Calculated properties

amorphous InGaZnO4 of low density (5.53 g/cm³), Ga atom (bonded to 4 O; 2.87 Å from the defect) at interstitial H (charge -1; as a hydroxyl; nearest metals Zn at 2.5 Å, Zn at 2.5 Å, In at 2.6 Å, Ga at 2.7 Å and Ga at 2.9 Å)
functional: HSE06 on r2SCAN geometries
remark: such values missed their lab check; a learned potential made the glass; metals trap two of the electrons, and in HSE06 such forms are almost never as stable as charge +1
⁷¹Ga quadrupole coupling constant (C_Q): -14.8 MHz

amorphous In-Ga-Zn oxide (In:Ga:Zn = 1:3:2), Ga atom (bonded to 4 O; 3.24 Å from the defect) at an O vacancy holding one H (charge -1; as H on metal; the missing O was bonded to 2 Ga and 1 Zn; nearest metals Zn at 1.2 Å, Ga at 1.8 Å, Ga at 2.2 Å, Zn at 3.1 Å and Zn at 3.6 Å)
functional: DFT (r2SCAN)
remark: such values missed their lab check; a learned potential made the glass; metals trap two of the electrons, and in HSE06 such forms are almost never as stable as charge +1; includes a lasting rearrangement of the glass
⁷¹Ga quadrupole coupling constant (C_Q): -18.3 MHz
EFG asymmetry parameter η: 0.74

a-InGaZnO (In:Ga:Zn = 2:1:1), Ga atom (bonded to 4 O; 3.71 Å from the defect) at an O vacancy (charge 0; the missing O was bonded to 2 In and 1 Ga; nearest metals Ga at 1.6 Å, In at 1.9 Å, In at 2.6 Å, Zn at 2.7 Å and Zn at 2.9 Å)
functional: HSE06 on r2SCAN geometries
remark: such values missed their lab check; a learned potential made the glass
⁷¹Ga quadrupole coupling constant (C_Q): -20.4 MHz

amorphous ternary oxide containing gallium and zinc in a mole ratio of 5 to 1, Ga atom (bonded to 4 O; 3.62 Å from the defect) at interstitial H (charge -1; as a hydroxyl; nearest metals Zn at 2.4 Å, Ga at 2.4 Å, Ga at 2.9 Å, Ga at 3.1 Å and Ga at 3.6 Å)
functional: DFT (r2SCAN)
remark: such values missed their lab check; a learned potential made the glass; metals trap two of the electrons, and in HSE06 such forms are almost never as stable as charge +1; includes a lasting rearrangement of the glass
⁷¹Ga quadrupole coupling constant (C_Q): -13.5 MHz
EFG asymmetry parameter η: 0.27